* Al5NP3As [Imm2], (100) surface, 7.5 Å film: rMS-RPBEl EA 4.0 eV
* F4O4UW, free-standing 2D crystal: GGA-PBEsol EA 7.9 eV
* (010) CdTe surface [Pbca], 13.8 Å thick film: WC EA 3.9 eV [experiment: CdTe (zinc blende, F-43m): electron affinity = 4.3 eV]
* (010) Cl2Cs2F4Ti surface [C2/m], 6.9 Å thick film: LDA EA 3.8 eV
* (100) In6PSb5 surface [C2], 20.4 Å thick film: GGA-PBEsol EA 4.3 eV
* Hf2S3Se [Pm], sheet, 1 layer: r2SCAN+rVV10 EA 5.0 eV
* (11-20) CaSb2Ti surface [R3m], 6.0 Å thick film: r²SCAN EA 3.3 eV
* (11-20) BaBi2Li2Sr surface [P-3m1], 9.9 Å thick film: BEEF-vdW EA 3.0 eV
* (11-20) Cd2S2TeZn surface [P3m1], 10.4 Å thick film: vdW-DF2 EA 4.7 eV
* (11-20) AcF6Ga surface [R-3m], 3.6 Å thick film: GAM EA 2.8 eV
* Cd2Zn3S4Se [I-4m2], (100) surface, 3.9 Å film: HSE06 EA 3.2 eV
* (001) CdPb2S3 surface [Immm], 12.1 Å thick film: GGA-PBEsol EA 3.5 eV
* (0001) In2Se surface [P63/mmc], 11.3 Å thick film: r2SCAN-L EA 3.5 eV
* Bi5SbSe2Te7 [Cm], free-standing 2D crystal, 2 layers thick: HISS (remark: doubtful) EA 4.5 eV
* (100) Be2P2Ra surface [I4/mmm], 5.6 Å thick film: HSE06 EA 3.6 eV
* BaPb4Se5 [Immm], (010) surface, 9.3 Å film: HSE06 EA 3.1 eV
* (010) MgSe2Zn surface [Pmc21], 7.1 Å thick film: r²SCAN EA 3.3 eV
* HfSn2Se6 [P-31m], sheet, 2 layers: mTASK EA 5.2 eV
* (001) CdHgTe2 surface [Pnma], 6.0 Å thick film: WC EA 4.0 eV
* (100) Cl6HgMnRb2 surface [Fm-3m], 14.4 Å thick film: GGA-PBEsol (remark: not the ground state) EA 5.2 eV
* (10-10) AuCs3O surface [P63/mmc], 6.7 Å thick film: vdW-DF3-opt1 EA 1.8 eV
* BiBr6Rh, point defect Vac_{Bi} (q = 0) in a sheet, 32-atom supercell: r²SCAN EA 6.6 eV
* CoMoO6Te [P21212], free-standing 2D crystal, number of layers: 1: r2SCAN+rVV10 (remark: not the ground state) EA 4.8 eV
* (110) InN4Sc2Y surface [Imma], 4.6 Å thick film: HSE06 EA 2.0 eV
* SrLaGaO4 [I4mm], (100) surface, 9.6 Å film: r²SCAN EA 1.5 eV
* (11-20) LiLuSTe surface [P3m1], 10.2 Å thick film: HSE06 EA 2.8 eV
* WMoSe2Te2 [Cm], sheet, 1 layer: LDA EA 4.0 eV
* (11-20) AlAs3In4N2 surface [R3m], 5.9 Å thick film: HSE12 (remark: doubtful: this k-mesh is coarse for a metal) EA 4.3 eV
* Ga2Ge2O7 [C2/m], (010) surface, 12.8 Å film: GGA-PBEsol EA 5.3 eV
* (001) tetragonal CsO4Re surface [I41/amd], 11.0 Å thick film: r²SCAN EA 3.2 eV
* (100) CdHg2Te5Zn2 surface [I-4m2], 8.9 Å thick film: LDA EA 4.0 eV
* SSb2Te2 [Pm], free-standing 2D crystal, 2 layers thick: r2SCAN+D3(BJ) (remark: doubtful) EA 4.8 eV